First-principles data

When Ba4Ir3NbO12 (#166) is calculated with hybrid DFT (HSE06), the high-frequency dielectric constant is 6.42, the refractive index n is 2.53, the double refraction is 0.831, the below-gap reflectance is 0.188 and the electronic polarizability is 42.4 Å³ per formula unit.
When NiSnF6 (R-3) is calculated with r2SCAN+U, the square root of the per-axis mean-square displacement (MSD) of Ni at 298 K is 0.085 angstrom, the square root of the per-axis mean-square displacement (MSD) of Sn at 298 K is 0.080 angstrom and the square root of the per-axis mean-square displacement (MSD) of F at 298 K is 0.113 angstrom.
We ran hybrid DFT (HSE06) on Ca2NiMnO6 (P312) and found that its high-frequency dielectric constant is 4.53, its refractive index n is 2.13, its double refraction is 0.649, its below-gap reflectance is 0.130 and its electronic polarizability is 16.0 Å³ per formula unit.
We ran HSE06+SOC on Ba2ZrTiN4 (#99) and found that its intrinsic carrier concentration at 900 K is 1.2e+15 cm⁻³.